{"compound": "Zr4CaN5", "space_group": "#71", "method": "r2SCAN", "ε″ (interband, 0.5 eV)": 14, "ε″ (interband, 0.75 eV)": 34, "ε″ (interband, 1 eV)": 15, "ε″ (interband, 1.25 eV)": 9.1, "ε″ (interband, 1.5 eV)": 5.0, "ε″ (interband, 2 eV)": 1.6}